First-principles data

Calculations on a $\mathrm{Zr_{Ti}}$ center (5-fold site) in monoclinic HfTi$_{2}$GeO$_{8}$ (Cm) (1 in 6) with vdW-DF-C09 (remark: doubtful: it includes the strain energy of another functional's geometry) yield a substitution energy E$_{sub}$ of -0.72 eV.